Calculated properties

Task: estimate the r2SCAN meta-GGA result for ScAlO3 perovskite (Pnma).
Answer: dE_g/dT due to thermal expansion at room temperature -0.06 meV/K, zero-point lattice expansion (ZPLE) contribution to the band gap ZPR -26 meV and band gap shift at room temperature due to zero-point and thermal lattice expansion -34 meV

Q: What does r2SCAN meta-GGA give for TaRuSb (F-43m)?
A: The specific heat capacity at constant volume c_V (T = 298 K) is 0.174 J g⁻¹ K⁻¹.

Q: What does r²SCAN+U give for orthorhombic LaFeO3 (Pnma)?
A: The average on-site force constant of La is 174 N/m, the average on-site force constant of Fe is 248 N/m and the average on-site force constant of O is 156 N/m.

Q: What does r2SCAN meta-GGA give for 6H-Ba3GdRu2O9?
A: The rms vibrational amplitude of oxygen in the c direction at 298 K is 0.100 angstrom and the root mean square atomic displacement (O, ⊥ c, 298 K) is 0.104 angstrom.

Task: estimate the r2SCAN meta-GGA result for X1-La2SiO5.
Answer: linear thermal expansion coefficient α_a at room temperature 8.7 ×10⁻⁶ K⁻¹, axial thermal expansivity (1/b)(db/dT) at room temperature -1.7 ×10⁻⁶ K⁻¹ and coefficient of thermal expansion (CTE) in the c direction at room temperature 9.5 ×10⁻⁶ K⁻¹

Q: What does r2SCAN meta-GGA give for orthorhombic Ca2BiVO6 (Cmc21)?
A: The minimum vanadium–oxygen bond distance d_min is 1.71 angstrom, the minimum bismuth–oxygen bond distance d_min is 2.20 angstrom and the minimum calcium–oxygen bond distance d_min is 2.29 angstrom.

Task: estimate the r²SCAN+U and HSE06 result for orthorhombic YCrGeO5 (Pbam).
Answer: highest polar longitudinal optical phonon frequency 880 cm-1

Task: estimate the r2SCAN meta-GGA result for orthorhombic KPrF4 (Pnma).
Answer: minimum praseodymium–fluorine bond distance d_min 2.33 angstrom and minimum potassium–fluorine bond distance d_min 2.60 angstrom

Q: What does r²SCAN+U give for CeSiBO5 (P31)?
A: The heat of formation is -3.33 eV per atom.

Q: What does r²SCAN with spin–orbit coupling give for electrons in the conduction band of cubic elpasolite Cs2KYF6?
A: The maximum PF/τ at room temperature is 2.9 ×10¹⁰ W/(m K² s), the maximum PF/τ at 600 K is 8.0 ×10¹⁰ W/(m K² s) and the maximum PF/τ at 900 K is 14 ×10¹⁰ W/(m K² s).

Q: What does r2SCAN meta-GGA give for monoclinic BaBiO2F (P21/m)?
A: The strongest infrared line wavenumber is 222 cm-1, the intensity of the strongest infrared line is 1242 km/mol, the ΣI_IR is 2816 km/mol and the highest polar longitudinal optical phonon frequency is 635 cm-1.

Task: estimate the r²SCAN and r²SCAN+rVV10 result for monoclinic CaAu2GeSe2S2 (C2) (remark: signs depend on the cell's orientation).
Answer: electro-optic tensor element r12 1.81 pm/V, electro-optic tensor element r41 1.15 pm/V, electro-optic tensor element r63 -1.13 pm/V, electro-optic tensor element r43 -1.06 pm/V, electro-optic tensor element r32 -0.84 pm/V and electro-optic tensor element r22 0.53 pm/V

Q: What does r2SCAN meta-GGA give for triclinic La4As2O4S5 (P1)?
A: The ε_s is 17.7.

Task: estimate the r2SCAN meta-GGA result for orthorhombic Mg2TiSiN4 (Pmn21).
Answer: average on-site force constant of Mg 181 N/m, average on-site force constant of Ti 441 N/m, average on-site force constant of Si 479 N/m and average on-site force constant of N 304 N/m

Q: What does r2SCAN meta-GGA give for full-Heusler Co2FeSi?
A: The average linear thermal expansion coefficient at 100 K is 3.4 ×10⁻⁶ K⁻¹, the average linear thermal expansion coefficient at 200 K is 6.9 ×10⁻⁶ K⁻¹, the average linear thermal expansion coefficient at room temperature is 8.1 ×10⁻⁶ K⁻¹, the average linear thermal expansion coefficient at 400 K is 8.6 ×10⁻⁶ K⁻¹, the average linear thermal expansion coefficient at 500 K is 8.8 ×10⁻⁶ K⁻¹ and the average linear thermal expansion coefficient at 700 K is 8.9 ×10⁻⁶ K⁻¹.

Task: estimate the r2SCAN meta-GGA result for the Ga 2p XPS peak of cubic ordered In0.125Ga0.875As (F-43m) (reference: gallium, in space group 64).
Answer: binding energy with respect to the top of the valence band 1116.70 eV, core-level binding energy shift 0.30 eV, initial-state shift -0.28 eV and final-state relaxation component of ΔBE 0.58 eV